PET-OMAD-S (machine-learned potential) run on trigonal titanium dioxide (TiO₂) [#154], +2.4% biaxial strain in the (11-20) plane, other dimensions held finished: ΔE vs. the undeformed cell = 11.60 meV atom⁻¹, average in-plane stress (σxx + σyy)/2 (tensile > 0) = 3.876 GPa
SevenNet-l3i5 (machine-learned potential) run on PbAl2ZrO6 [Imm2], -4.5% biaxial strain in the (010) plane, other dimensions held finished: ΔE vs. the undeformed cell = 60.84 meV atom⁻¹, average in-plane stress (σxx + σyy)/2 (tensile > 0) = -22.09 GPa
rigid-ion Morse (force field) run on orthorhombic Si₂GeO₆ [#21], +1% biaxial strain in the (001) plane finished: ΔE vs. the undeformed cell = 1.207 meV atom⁻¹, average in-plane stress (σxx + σyy)/2 (tensile > 0) = 1.292 GPa
PBE+D3(BJ) run on trigonal W₂S₃Se [#156], +1% biaxial strain in the (0001) plane finished: ΔE vs. the undeformed cell = 3.129 meV atom⁻¹, average in-plane stress (σxx + σyy)/2 (tensile > 0) = 2.736 GPa
PET-MAD-S 1.6 (machine-learned potential) run on WMoS4, sheet, -1.5% uniaxial strain in its plane, at right angles to a shortest lattice vector finished: ΔE vs. the undeformed cell = 2.760 meV atom⁻¹, in-plane uniaxial stress (+ tensile, − compressive) = -2.016 N/m
DFT (PBEsol) run on monoclinic Al₃GaO₆ [#8], -1.5% biaxial strain in the (010) plane finished: ΔE vs. the undeformed cell = 5.674 meV atom⁻¹, average in-plane stress (σxx + σyy)/2 (tensile > 0) = -6.291 GPa
MACE-MPA-0 (machine-learned potential) run on LiAg2Al [P4/mmm], +0.5% biaxial strain in the (001) plane finished: ΔE vs. the undeformed cell = 0.157 meV atom⁻¹, average in-plane stress (σxx + σyy)/2 (tensile > 0) = 0.316 GPa
GFN1-xTB (tight binding) run on orthorhombic In₂Ga₂N₃As [#25], +1% biaxial strain in the (100) plane finished: ΔE vs. the undeformed cell = 1.512 meV atom⁻¹, average in-plane stress (σxx + σyy)/2 (tensile > 0) = 1.428 GPa
MACE-MPA-0 (machine-learned potential) run on tetragonal BaNi2As2 [I4/mmm], +2% uniaxial strain along [001] finished: ΔE vs. the undeformed cell = 0.828 meV atom⁻¹, σ_uniaxial (tensile > 0) = 0.603 GPa
GFN1-xTB (tight binding) run on titanium nitride (TiN), +1.6% uniaxial strain along [111] finished: ΔE vs. the undeformed cell = 2.056 meV atom⁻¹, σ_uniaxial (tensile > 0) = 4.253 GPa
DFT (PBE) run on trigonal CdZnO₂ [#156], +1% biaxial strain in the (0001) plane finished: ΔE vs. the undeformed cell = 1.125 meV atom⁻¹, average in-plane stress (σxx + σyy)/2 (tensile > 0) = 1.338 GPa
PET-MAD-S 1.6 (machine-learned potential) run on rhombohedral Ta₂Nb₂WC₅ [#166], +1% biaxial strain in the (0001) plane finished: ΔE vs. the undeformed cell = 2.509 meV atom⁻¹, average in-plane stress (σxx + σyy)/2 (tensile > 0) = 3.596 GPa
Vashishta (force field) run on 4H-silicon carbide, +1.6% uniaxial strain along [1-100] finished: ΔE vs. the undeformed cell = 2.667 meV atom⁻¹, σ_uniaxial (tensile > 0) = 5.117 GPa
AM05 run on BaSrO2 [R-3m], -2.4% biaxial strain in the (11-20) plane finished: ΔE vs. the undeformed cell = 11.24 meV atom⁻¹, average in-plane stress (σxx + σyy)/2 (tensile > 0) = -4.050 GPa
PET-OMat-S (machine-learned potential) run on TaMo2C3 [P-6m2], -0.8% uniaxial strain along [0001] finished: ΔE vs. the undeformed cell = 1.394 meV atom⁻¹, σ_uniaxial (tensile > 0) = -5.260 GPa
MACE-MPA-0+D3(BJ) (machine-learned potential) run on tetragonal SrTiO3 [I4/mcm], -3% biaxial strain in the (001) plane, other dimensions held finished: ΔE vs. the undeformed cell = 28.62 meV atom⁻¹, average in-plane stress (σxx + σyy)/2 (tensile > 0) = -13.64 GPa
SevenNet-l3i5+D3(BJ) (machine-learned potential) run on rhombohedral CsK₃Cl₄ [#166], -1.6% uniaxial strain along [11-20] finished: ΔE vs. the undeformed cell = 0.458 meV atom⁻¹, σ_uniaxial (tensile > 0) = -0.275 GPa
SevenNet-0 (machine-learned potential) run on monoclinic zirconium molybdate [#15], +2% uniaxial strain along [100] finished: ΔE vs. the undeformed cell = 1.150 meV atom⁻¹, σ_uniaxial (tensile > 0) = 1.388 GPa
GFN1-xTB (tight binding) run on hexagonal WMoS₂Se₂ [#187], +0.5% biaxial strain in the (0001) plane (remark: doubtful: it relaxed to a cell whose proportions differ from the given one's by over 8%) finished: ΔE vs. the undeformed cell = 0.540 meV atom⁻¹, average in-plane stress (σxx + σyy)/2 (tensile > 0) = 0.941 GPa
DFT (PBE) run on orthorhombic In₄GaSb₅ [#44], -2.4% uniaxial strain along [001] finished: ΔE vs. the undeformed cell = 2.308 meV atom⁻¹, σ_uniaxial (tensile > 0) = -0.858 GPa
PET-OMat-S (machine-learned potential) run on tetragonal Pb₂HfZrO₆ [#107], +1% biaxial strain in the (110) plane finished: ΔE vs. the undeformed cell = 2.036 meV atom⁻¹, average in-plane stress (σxx + σyy)/2 (tensile > 0) = 2.147 GPa
DFT (PBEsol) run on germanium selenide (GeSe), 2D sheet, +2% uniaxial strain in its plane, at right angles to a shortest lattice vector finished: ΔE vs. the undeformed cell = 0.903 meV atom⁻¹, in-plane uniaxial stress (+ tensile, − compressive) = 0.430 N/m
MACE-MPA-0 (machine-learned potential) run on β-lead fluoride, +1.5% shear strain between [110] and [001] finished: ΔE vs. the undeformed cell = 0.278 meV atom⁻¹, shear component of the stress tensor = 0.330 GPa
DFT-LDA run on trigonal Ga₃PAsSb [#156], -0.75% biaxial strain in the (0001) plane finished: ΔE vs. the undeformed cell = 1.287 meV atom⁻¹, average in-plane stress (σxx + σyy)/2 (tensile > 0) = -1.208 GPa
MACE-MPA-0 (machine-learned potential) run on orthorhombic Al₄PAs₂Sb [#25], -0.5% uniaxial strain along [001] finished: ΔE vs. the undeformed cell = 0.113 meV atom⁻¹, σ_uniaxial (tensile > 0) = -0.300 GPa
DFT (PBE) run on wurtzite indium antimonide, +1% biaxial strain in the (11-20) plane, other dimensions held finished: ΔE vs. the undeformed cell = 1.914 meV atom⁻¹, average in-plane stress (σxx + σyy)/2 (tensile > 0) = 0.831 GPa
DFT (PBE) run on β-FeB [Pnma], -1.5% biaxial strain in the (001) plane (remark: doubtful) finished: ΔE vs. the undeformed cell = 6.134 meV atom⁻¹
MACE-MPA-0+D3(BJ) (machine-learned potential) run on orthorhombic Y₃GaO₆ [#36], +1% uniaxial strain along [001] finished: ΔE vs. the undeformed cell = 1.002 meV atom⁻¹, σ_uniaxial (tensile > 0) = 2.387 GPa
PET-OMAD-S (machine-learned potential) run on Ti5Ge3 [P63/mcm], -2% uniaxial strain along [1-100] finished: ΔE vs. the undeformed cell = 3.632 meV atom⁻¹, σ_uniaxial (tensile > 0) = -3.724 GPa
DFT (PBE) run on monoclinic CdZn₃O₄ [#8], +0.75% biaxial strain in the (001) plane finished: ΔE vs. the undeformed cell = 0.624 meV atom⁻¹, average in-plane stress (σxx + σyy)/2 (tensile > 0) = 1.117 GPa
GFN1-xTB (tight binding) run on rhombohedral InAl₄P₅ [#160], +1% uniaxial strain along [0001] finished: ΔE vs. the undeformed cell = 0.793 meV atom⁻¹, σ_uniaxial (tensile > 0) = 1.127 GPa
MACE-MPA-0 (machine-learned potential) run on cubic iron (Fe) [#229], +0.8% biaxial strain in the (001) plane finished: ΔE vs. the undeformed cell = 1.320 meV atom⁻¹, average in-plane stress (σxx + σyy)/2 (tensile > 0) = 2.214 GPa